{"compound": "InBiS₃", "space_group": "#62", "method": "r2SCAN meta-GGA", "net magnetic moment [μB per atom]": 0.00}
{"compound": "In2Sn", "space_group": "P-3m1", "system": "(11-21) surface", "method": "r²SCAN+rVV10", "remark": "perhaps lowered by a distortion", "surface energy [J/m²]": 0.48}
{"compound": "Al₂Be₂O₅", "space_group": "#33", "method": "r2SCAN meta-GGA", "shear modulus [GPa]": 82, "Young's modulus [GPa]": 202}
{"compound": "BiAl₄InSb₄", "space_group": "#160", "method": "HSE06+D3", "volume [Å³ per atom]": 29.6}
{"compound": "Sn₂Mn₃Li₃", "space_group": "#12", "method": "r2SCAN meta-GGA", "shear modulus [GPa]": 25, "Young's modulus [GPa]": 65}
{"compound": "PdBa(010) slab", "space_group": "#63", "method": "r2SCAN meta-GGA", "work function [eV]": 2.05}
{"compound": "AgPd₇Ca₈", "space_group": "#221", "method": "DFT (PBEsol)", "shear modulus [GPa]": 24, "Young's modulus [GPa]": 63}
{"compound": "WTaSi₄(102) slab", "space_group": "#129", "method": "r2SCAN meta-GGA", "work function [eV]": 5.04}